Computed values

a-HfO2 (6.7 OH/nm²), Nb atom (bonded to 5 Cl, and to O of the surface) of intact adsorbed NbCl5, coverage 0.84 per nm² / PBEsol ΔSCF on r2SCAN+rVV10 geometries (remark: not checked against measurements; one small patch, and a learned potential made the glass; a bond of the surface opens; less sure, as electrons probably drifted into a level that the hole pulls down; less sure for a transition metal in a compound) / Nb 3d5/2 XPS peak shift in binding energy, referenced to Nb with 5 bonded Cl neighbours in NbCl5 vapour -2.71 eV